First-principles data

* *Mo(CH3)Cl → *Mo(CH3) + *Cl over Mo(110): harmonic transition-state theory on optB88-vdW//rev-vdW-DF2 (remark: the same calculation in rev-vdW-DF2 missed its lab check on barriers; an earlier saddle may be higher) log10 of the forward rate constant in s⁻¹ at 200 °C 8.6, log10 of the forward rate constant in s⁻¹ at 300 °C 9.3, log10 of the forward rate constant in s⁻¹ at 400 °C 9.8, log₁₀(k_−1/s⁻¹), reverse step, per site with θ = 1 for each reacting adsorbate, T = 300 °C 11.4
* *CCHCHCCCHO → *CCHCHCCCO + *H over Ir(211): harmonic transition-state theory on RPBE//rev-vdW-DF2 log10 of the forward rate constant in s⁻¹ at 200 °C 8.2, log10 of the forward rate constant in s⁻¹ at 300 °C 9.3, log10 of the forward rate constant in s⁻¹ at 400 °C 10.0, log₁₀(k_−1/s⁻¹), reverse step, per site with θ = 1 for each reacting adsorbate, T = 300 °C 4.9
* surface reaction Rh(CH2CHCH2)(CO)2(ads) + O(ads) → Rh(CH2CHCH2)(CO)(ads) + CO2(ads) on Rh(111): harmonic transition-state theory on RPBE//rev-vdW-DF2 (remark: the path may rise further; only an estimate, as no saddle converged) log10 of the forward rate constant in s⁻¹ at 200 °C, per site at unit coverages -5.7, log10 of the forward rate constant in s⁻¹ at 300 °C, per site at unit coverages -2.4, log10 of the forward rate constant in s⁻¹ at 400 °C, per site at unit coverages -0.1, log₁₀(k_−1/s⁻¹), reverse step, per site with θ = 1 for each reacting adsorbate, T = 300 °C -2.7
* reaction Ru(C2H5)Cp(CO)2* + O* → Ru(cyclo[CCHCHCHCH])(C2H5)(CO)2* + OH* on Ru(10-11): harmonic transition-state theory on optB88-vdW//rev-vdW-DF2 (remark: the same calculation in rev-vdW-DF2 missed its lab check on barriers; a lower minimum lies just before the saddle) log10 of the forward rate constant in s⁻¹ at 200 °C, per site at unit coverages 6.2, log10 of the forward rate constant in s⁻¹ at 300 °C, per site at unit coverages 7.4, log10 of the forward rate constant in s⁻¹ at 400 °C, per site at unit coverages 8.3
* HCHO(ads) → CH2(ads) + O(ads) on Si-terminated PtSi(011) (axes b < a < c): harmonic transition-state theory on RPBE//rev-vdW-DF2 log10 of the forward rate constant in s⁻¹ at 200 °C 2.9, log10 of the forward rate constant in s⁻¹ at 300 °C 4.8, log10 of the forward rate constant in s⁻¹ at 400 °C 6.2, log10 of the reaction probability per gas-surface collision at 300 °C -0.3